Compound; Case; Functional; Remark; Total energy minus that of the polar form [meV per 4-atom cell]
an SnS-type monolayer of GeS; at +2% biaxial strain, in a form that is relaxed from a start with the two planes slid opposite ways, and the metals close together between the chalcogens, on the polar form's lattice; LDA; not checked against measurements; 115.90
SnGeSSe in SnS-type monolayer form, Ge and S up, Sn and Se down; in a form that is relaxed from a start with the two planes slid opposite ways, and the metals close together between the chalcogens, on the polar form's lattice; PBEsol; not checked against measurements; 34.00
SnS-structured monolayer SnSe; at +4% biaxial strain, in a form that is relaxed from a start with the two planes slid opposite ways, and the metals close together between the chalcogens, on the polar form's lattice; PBEsol; not checked against measurements; 278.24
monolayer Sn2SeTe in the SnS structure, Sn and Se on top, Sn and Te at the bottom; in a form with no polar shift, on the polar form's lattice; LDA; not checked against measurements; 11.55
SnS-type monolayer SiGeS2 with Si and S in the upper half and Ge and S in the lower half; in a form with no polar shift, on the polar form's lattice; HSE06 on r2SCAN+rVV10 geometries; not checked against measurements; 1229.66
an SnS-type monolayer of SnTe; at +4% strain along the armchair axis with the other axis held, in a form that is relaxed from a start with the two planes slid opposite ways, and the metals close together between the chalcogens, on the polar form's lattice; r2SCAN+rVV10; not checked against measurements; 94.90
SnS-type monolayer SiGeSe2 with Si and Se in the upper half and Ge and Se in the lower half; in a form with no polar shift, on the polar form's lattice; LDA; "not checked against measurements; the gap closes, so it's sensitive to the k-mesh"; 55.11
SnS-type monolayer SnSiSe2 with Si and Se in the upper half and Sn and Se in the lower half; in a form with the polar displacement turned along the zigzag axis, on the polar form's lattice; r2SCAN+rVV10; "not checked against measurements; the gap closes away from the polar form, so it's sensitive to the k-mesh"; 655.56